crystal & symmetry & functional & remark & formation energy [eV/atom] \\
\hline
Mg2ZnS3 & P-3m1 & DFT-HSE06 & doubtful: it includes the strain energy of another functional's geometry & -1.25 \\
Mg4Pt2GaGe & P-6m2 & DFT-PBEsol & - & -0.63 \\
LiLaSe2 & P-3m1 & PET-OMAD-S (machine-learned potential) & - & -1.58 \\
PbHg2MgTe4 & I-4 & DFT (LDA) & doubtful: it includes the strain energy of another functional's geometry & -0.24 \\
GaCuOS & R-3m & DFT-PBEsol & - & -0.77 \\
Ag2ZnHfTe4 & I-4 & SevenNet-l3i5 (machine-learned potential) & - & -0.37 \\
ZrGe & Fm-3m & RPA@r2SCAN & - & -0.76 \\
Ir2ZnGe & P4/mmm & DFT (LDA) & - & -0.24 \\
ZnPb2Se3 & P-3m1 & DFT-HSE06 & - & -0.54 \\
ordered W0.375Mo0.625 & Im-3m & DFT-PBEsol & - & -0.01 \\
AgCdCl3 & C2/m & PBEsol+D3(BJ) & - & -0.85 \\
Ca3Ta2O8 & R-3m & r2SCAN+D3(BJ) & doubtful: it includes the strain energy of another functional's geometry & -3.21 \\
Zn3Se2Te & P3m1 & DFT-PBEsol & - & -0.56 \\
Sc2N & I41/amd & r2SCAN+rVV10 & doubtful: it includes the strain energy of another functional's geometry & -1.47 \\
BaAu2Al3 & P6/mmm & DFT-PBEsol & - & -0.53 \\
In5NAs4 & R3m & r2SCAN+rVV10 & - & -0.16 \\